DFT results

| crystal | symmetry | system | theory | remark | defect formation enthalpy ΔHf [eV] |
|---|---|---|---|---|---|
| tetragonal MgPd12Sc3 | P4/mmm | neutral vacant Pd site (site 5 of 5), 32-atom cell, from the pure elements | PET-OMat-S (machine-learned potential) | - | 1.4 |
| tetragonal Ga2La2Sn | P4/mbm | neutral vacant Ga site, 30-atom cell, from the pure elements | PET-OMat-S (machine-learned potential) | - | 1.1 |
| hexagonal CsIrS2 | P63/mmc | neutral vacant Cs site, 32-atom cell, from the pure elements | r2SCAN | - | 1.5 |
| tetragonal CrGaRh6 | P4/mmm | neutral vacant Ga site, 32-atom cell, from the pure elements | PBEsol | - | 3.6 |
| CsLaSTe | R3m | neutral Te vacancy, 28-atom cell, from the pure elements | HSE06 | doubtful: it includes the strain energy of another functional's geometry | 4.3 |
| HfZrNbS6 | - | neutral Nb-on-Zr antisite in a sheet, 36-atom cell, from the pure elements | SG4 | doubtful: it includes the strain energy of another functional's geometry | 1.6 |
| monoclinic O3PTl | P21/c | neutral vacant O site (site 3 of 3), 40-atom cell, from the pure elements | HSE06 | - | 3.8 |
| rhombohedral GaN8ScY6 | R-3m | neutral Li interstitial, 48-atom cell, from the pure elements | PBEsol | - | 1.3 |